Computed values

Formula & Space group & Theory & Enthalpy of mixing ΔH$_{mix}$ from the Pnma end members CaF$_{2}$ and CaH$_{2}$ [meV/atom] \\
\hline
orthorhombic Ca$_{2}$H$_{3}$F & #26 & HSE06 hybrid DFT & 16.99 \\